According to PBEsol, Zr3Pd4Bi4 [I-42m] (remark: doubtful) has an ε∞ (isotropic average) of 22.56 and a polarization-averaged long-wavelength refractive index of 4.749.

At the r2SCAN level, CsCaSbBr6 [P312] shows a mean atomic volume of 42.6 Å3/atom.

At the PBEsol level, CuMg2AlS4 [I-42m, #121] shows an elastic stiffness c33 of 95.72 GPa, an elastic stiffness c44 of 30.27 GPa, a frequency of the highest optical mode at Γ in the computed cell of 419.7 cm-1, a Voigt-Reuss-Hill Poisson ratio ν_VRH of 0.350, a polycrystalline longitudinal sound velocity of 6.114 km s⁻¹ and a transverse wave speed cT in a polycrystalline solid of 2.939 km s⁻¹.

According to HSE06, AgLiTe [Pnma, #62] (with the lattice vectors of NaLiTe) has a theoretical minimum direct band gap of 1.591 eV.

At the r2SCAN level, Ag (-0.75% biaxial strain parallel to (110)) shows a bulk resistivity at room temperature of 1.7 μΩ cm. When unstrained Ag (Fm-3m) is measured, the resistivity is 1.59 μΩ cm (DC).

At the TASK level, L12 Au3Cu (uniaxial strain ε = -3% along [111]) (remark: doubtful) shows a near-Fermi-level density of states (DOS, window half-width ≈ 0.2 eV) of 0.284 states/eV per atom and an average vF of 9.908 10⁵ m/s.

According to r2SCAN, HfTiCN [Pmma, #51] has an electron-phonon coupling constant λ of 1.122 and an electron mean free path at 300 K of 2.425 nm.

At the r2SCAN+D3(BJ) level, As4Se3 [R-3m, #166] (under 1.5 GPa) shows a volume change of -4.077 %.